| Formula | Case | Theory | Remark | Result |
|---|---|---|---|---|
| amorphous InGaZnO4 of low density (5.24 g/cm³) | In atom (bonded to 5 O; 2.62 Å from the defect) at an O vacancy holding two H (charge +2; as one H on metal and a hydroxyl; the missing O was bonded to 2 In and 2 Zn; nearest metals Zn at 1.9 Å, Zn at 2.0 Å, In at 2.3 Å, In at 2.7 Å and Ga at 3.5 Å) | HSE06 on r2SCAN geometries | such values missed their lab check, which had only other elements; a learned potential made the glass; the sign means little, as η is near 1 | ¹¹⁵In C_Q -414 MHz |
| In-Ga-Zn oxide (amorphous, 3:1:1 metal atomic ratio) | In atom (bonded to 5 O at 2.08 to 2.21 Å), melt-quench model no. 1, without defects | r2SCAN | such values missed their lab check, which had only other elements; a learned potential made the glass | ¹¹⁵In C_Q 164 MHz; η_Q 0.32 |
| glassy In2O3 | In atom (bonded to 5 O at 2.06 to 2.32 Å), melt-quench model no. 3, without defects | HSE06 on r2SCAN geometries | such values missed their lab check, which had only other elements; a learned potential made the glass | ¹¹⁵In C_Q -195 MHz |
| amorphous In-Ga-Zn oxide (In:Ga:Zn = 5:1:6) | In atom (bonded to 6 O; 3.93 Å from the defect) at an O vacancy holding two H (charge 0; as two H on metals; the missing O was bonded to 1 In, 1 Ga and 1 Zn; nearest metals Zn at 1.9 Å, Ga at 1.9 Å, In at 2.3 Å, Zn at 3.4 Å and Zn at 3.5 Å) | r2SCAN | such values missed their lab check, which had only other elements; a learned potential made the glass | ¹¹⁵In C_Q 127 MHz; η_Q 0.73 |
| a-InGaO (In:Ga = 2:1) | In atom (bonded to 5 O; 2.87 Å from the defect) at interstitial H (charge -1; as H on metal; nearest metals Ga at 1.8 Å, In at 1.8 Å, In at 2.9 Å, Ga at 3.0 Å and Ga at 3.3 Å) | HSE06 on r2SCAN geometries | such values missed their lab check, which had only other elements; a learned potential made the glass; usually not the lowest form at this charge | ¹¹⁵In C_Q 286 MHz |
| amorphous In-Ga oxide (In:Ga = 3:1) | In atom (bonded to 6 O; 3.54 Å from the defect) at an O vacancy (charge 0; the missing O was bonded to 1 In and 2 Ga; nearest metals Ga at 2.0 Å, In at 2.0 Å, Ga at 2.7 Å, Ga at 3.2 Å and In at 3.5 Å) | LAK on r2SCAN geometries | such values missed their lab check, which had only other elements; a learned potential made the glass | ¹¹⁵In C_Q 184 MHz |
| In-Ga-Zn oxide (amorphous, 1:2:1 metal atomic ratio) | In atom (bonded to 6 O; 3.13 Å from the defect) at interstitial H (charge -1; as H on metal; nearest metals Zn at 1.6 Å, Ga at 1.8 Å, In at 3.1 Å, Ga at 3.2 Å and Ga at 3.2 Å) | LAK on r2SCAN geometries | such values missed their lab check, which had only other elements; a learned potential made the glass; usually not the lowest form at this charge | ¹¹⁵In C_Q 302 MHz |
| In-Ga-Zn oxide (amorphous, 4:1:1 metal atomic ratio) | In atom (bonded to 6 O; 3.02 Å from the defect) at interstitial H (charge -1; as H on metal; nearest metals Zn at 1.7 Å, In at 2.3 Å, In at 2.4 Å, In at 2.5 Å and In at 3.0 Å) | r2SCAN | such values missed their lab check, which had only other elements; a learned potential made the glass; usually not the lowest form at this charge; includes a lasting rearrangement of the glass; the sign means little, as η is near 1 | ¹¹⁵In C_Q -115 MHz; η_Q 0.92 |
| amorphous In-Ga-Zn oxide (In:Ga:Zn = 1:3:2) | In atom (bonded to 5 O; 2.22 Å from the defect) at an O vacancy (charge +2; the missing O was bonded to 2 In and 2 Zn; nearest metals In at 2.0 Å, In at 2.2 Å, Zn at 2.7 Å, Zn at 3.2 Å and Zn at 3.7 Å) | LAK on r2SCAN geometries | such values missed their lab check, which had only other elements; a learned potential made the glass | ¹¹⁵In C_Q 340 MHz |
| In-Ga-Zn oxide (amorphous, 5:1:3 metal atomic ratio) | In atom (bonded to 6 O; 2.61 Å from the defect) at interstitial H (charge +1; as a hydroxyl; nearest metals In at 2.6 Å, Zn at 2.6 Å, In at 2.6 Å, In at 2.6 Å and In at 2.7 Å) | LAK on r2SCAN geometries | such values missed their lab check, which had only other elements; a learned potential made the glass | ¹¹⁵In C_Q -197 MHz |
| a-InZnO (In:Zn = 1:3) | In atom (bonded to 6 O; 3.86 Å from the defect) at interstitial H (charge -1; as a hydroxyl; nearest metals Zn at 2.3 Å, Zn at 2.3 Å, Zn at 2.4 Å, Zn at 2.5 Å and Zn at 2.7 Å) | HSE06 on r2SCAN geometries | such values missed their lab check, which had only other elements; a learned potential made the glass; it may ionize in a larger cell; metals trap two of the electrons, and in HSE06 such forms are almost never as stable as charge +1; includes a lasting rearrangement of the glass | ¹¹⁵In C_Q 65 MHz |
| In-Ga-Zn oxide (amorphous, 2:1:2 metal atomic ratio) | In atom (with a share of the trapped electrons; neighbours O at 2.16, 2.24, 2.24, 2.29 and 2.43 Å; nearest metal Zn at 2.66 Å; 2.57 Å from the defect) at interstitial H (charge -1; as a hydroxyl; nearest metals Zn at 2.5 Å, In at 2.6 Å, Ga at 2.6 Å, Zn at 2.6 Å and Zn at 2.7 Å) | HSE06 on r2SCAN geometries | such values missed their lab check, which had only other elements; a learned potential made the glass; it may ionize in a larger cell; metals trap two of the electrons, and in HSE06 such forms are almost never as stable as charge +1; the sign means little, as η is near 1 | ¹¹⁵In C_Q -276 MHz; η_Q 0.89 |
| amorphous In-Ga-Zn oxide (In:Ga:Zn = 2:1:1) | In atom (bonded to 6 O; 3.15 Å from the defect) at interstitial H (charge -1; as H on metal; nearest metals Zn at 1.7 Å, In at 2.0 Å, Ga at 2.7 Å, In at 3.2 Å and In at 3.3 Å) | r2SCAN | such values missed their lab check, which had only other elements; a learned potential made the glass; usually not the lowest form at this charge | ¹¹⁵In C_Q 207 MHz; η_Q 0.85 |
| a-InZnO (In:Zn = 1:2) | In atom (with a share of the trapped electrons; neighbours O at 2.18, 2.20, 2.28 and 2.43 Å; nearest metal Zn at 2.93 Å; 1.95 Å from the defect) at an O vacancy (charge 0; the missing O was bonded to 1 In and 3 Zn; nearest metals In at 1.9 Å, Zn at 2.0 Å, Zn at 2.5 Å, Zn at 2.6 Å and Zn at 3.3 Å) | HSE06 on r2SCAN geometries | such values missed their lab check, which had only other elements; a learned potential made the glass; the structure isn't a minimum in HSE06; includes a lasting rearrangement of the glass | ¹¹⁵In C_Q -283 MHz; η_Q 0.77 |
| In-Ga-Zn oxide (amorphous, 4:2:3 metal atomic ratio) | In atom (bonded to 5 O; 2.97 Å from the defect) at an O vacancy (charge +2; the missing O was bonded to 1 In, 1 Ga and 1 Zn; nearest metals Zn at 2.1 Å, Ga at 2.4 Å, In at 2.5 Å, In at 3.0 Å and Zn at 3.0 Å) | LAK on r2SCAN geometries | such values missed their lab check, which had only other elements; a learned potential made the glass; the sign means little, as η is near 1 | ¹¹⁵In C_Q 273 MHz |
| a-InZnO (In:Zn = 2:1) | In atom (bonded to 6 O at 2.11 to 2.28 Å), melt-quench model no. 2, without defects | LAK on r2SCAN geometries | such values missed their lab check, which had only other elements; a learned potential made the glass | ¹¹⁵In C_Q 66 MHz |